Simulation summary

Hf3 N4 Zr2 (space group #12)
functional: MS-B86bl
mean density of states in a window of roughly ±0.2 eV centred on EF: 0.352 states/eV per atom

Fe3B (triiron boride) (space group #121), biaxial ε∥ = -3%, (001) plane
functional: HSE06
calculated bandgap energy: 0.00 eV